First-principles data

Q: What does r2SCAN+rVV10 give for CsTi5Te8 in C2/m?
A: The electrons per atom (filled shells, Te 5p) is 4.5 and the band centre from the Fermi level (filled shells, Te 5p) is -3.22 eV.

Q: What does r2SCAN give for tetragonal ScAu$_{5}$Zn$_{4}$ in P4/mmm?
A: The elastic constant (C11) is 144 GPa, the elastic constant (C12) is 121 GPa, the elastic constant (C13) is 119 GPa, the elastic constant (C33) is 160 GPa, the elastic constant (C44) is 50.5 GPa and the elastic constant (C66) is 55.3 GPa.

Q: What does r2SCAN give for rhombohedral CaCu$_{4}$As$_{2}$ in R-3m?
A: The interband ε2 (3 eV) is 12 and the interband ε2 (5 eV) is 7.5.

Q: What does r2SCAN shifted to the HSE06 gap give for tetragonal Rb$_{2}$RhBr$_{2}$F$_{4}$ in I4/mmm?
A: The refractive index at long wavelengths is 1.82, the electronic permittivity is 3.30, the refractive index at 589 nm is 1.90, the birefringence at long wavelengths is 0.377, the birefringence at 589 nm is 0.477 and the onset of direct absorption at 1 per μm is 3.66 eV.

Task: estimate the r2SCAN result for orthorhombic Hf$_{3}$Zr$_{2}$Mn in Cmmm.
Answer: mean interband ε2 from 800 to 2500 nm 42

Q: What does r2SCAN+rVV10 give for tetragonal LaIn$_{2}$Bi in P4/mmm?
A: The electrons per atom (filled shells, La 5d) is 2.4, the band centre from the Fermi level (filled shells, La 5d) is -2.50 eV, the electrons per atom (filled shells, La 4f) is 0.2, the band centre from the Fermi level (filled shells, La 4f) is -1.19 eV, the electrons per atom (filled shells, In 5s) is 1.3 and the band centre from the Fermi level (filled shells, In 5s) is -5.06 eV.

Task: estimate the r2SCAN result for monoclinic AuSc$_{6}$Se$_{3}$S$_{2}$ in C2/m.
Answer: mean Bader charge (Au) -2.12 e, mean Bader charge (Sc) 1.63 e, mean Bader charge (Se) -1.48 e and mean Bader charge (S) -1.61 e

Task: estimate the r2SCAN result for Au2CuIn in Pmmn.
Answer: bulk modulus 122 GPa